Task: estimate the ωB97M-V//r²SCAN+rVV10 result for the reaction [C2H3O2]* + Ru(tmm)(CO)3 → [C2H3O2]Ru(tmm)(CO)2* + CO (Ru(tmm)(CO)3 = tricarbonyl(trimethylenemethane)ruthenium) at a full inhibitor layer of acetic acid (bound by AcOH + OH* → C2H3O2* + H2O; 5.4 per nm²), less one molecule per cell, on non-crystalline Al2O3 with 7.2 surface OH groups per square nanometer (surface cell area 1.11 nm²) (remark: not checked against measurements; an unconfirmed saddle; one patch of a glass that a learned potential made; the reference layer relaxed to a lower form; the slab has a lower form).
Answer: saddle-point energy relative to the isolated reactants 1.25 eV and transition-state energy relative to the adsorbed state 1.89 eV

Task: estimate the r²SCAN+rVV10 result for the reaction O-[C3H9Si]* + MoO2Cl2 → O-MoOCl2(O[C3H9Si])* at a full inhibitor layer of (dimethylamino)trimethylsilane (bound by SiMe3(NMe2) + H* → SiC3H9* + C2H7N; 2.8 per nm²) on non-crystalline SiO2 with 4.1 surface OH groups per square nanometer (surface cell area 1.45 nm²) (remark: not checked against measurements; an unconfirmed saddle; one patch of a glass that a learned potential made; the slab has a lower form).
Answer: saddle-point energy relative to the isolated reactants 0.93 eV and transition-state energy relative to the adsorbed state 1.38 eV

Q: What does RPBE//r²SCAN+rVV10 give for the reaction Si2Cl6 → Si(SiCl3)Cl2* + Cl* on pristine TiN(100) (surface cell area 1.16 nm²) (remark: r2SCAN+rVV10 missed its lab check on barriers; a lower path may exist; an unconfirmed saddle)?
A: The saddle-point energy relative to the isolated reactants is -0.27 eV.

Q: What does optB88-vdW//r²SCAN+rVV10 give for the reaction [C2H3O2]* + Mo(NtBu)2(NMe2)2 → NMe2* + [C2H3O2]Mo(NtBu)2(NMe2) (Mo(NtBu)2(NMe2)2 = bis(tert-butylimido)bis(dimethylamido)molybdenum) at a full inhibitor layer of acetic acid (bound by AcOH + NH2* → C2H3O2* + NH3; 4.3 per nm²), less one molecule per cell, on amorphous Si3N4 with surface densities of 4.3 NH2 and 4.3 NH per nm² (surface cell area 1.16 nm²) (remark: not checked against measurements; an unconfirmed saddle; its edge-sharing tetrahedra may be unusually reactive; one patch of a glass that a learned potential made; the slab has a lower form)?
A: The saddle-point energy relative to the isolated reactants is 1.05 eV and the transition-state energy relative to the adsorbed state is 2.31 eV.